DFT results

crystal	system	method	remark	generalised configuration coordinate offset ΔQ between the +4 and +3 charge states [amu^½ Å]	max. atomic displacement, +4/+3 [angstrom]
baddeleyite-type hafnium dioxide	S substitutional on O, at the O site with 3 Hf neighbors (average distance 2.08 Å), spin moment 0 μB in the +4 charge state and 1 μB in the +3 charge state, with the +3 charge state in a metastable structure	r2SCAN	it has rearranged away from the named sites; the same atoms are lower as another defect; one charge is never the lowest (negative U)	5.34	0.58